[ωB97M-V with measured sublimation enthalpies] the reaction Mo(PhEt)2(g) + 22/3 (CH3)2NNH2(g) → Mo(s) + 22/3 CH3NCH2(g) + 22/3 HCN(g) + 26/3 CH4(g), PhEt: ethylbenzene (remark: this method missed its lab check): ΔH(298 K) of reaction = 1.67 eV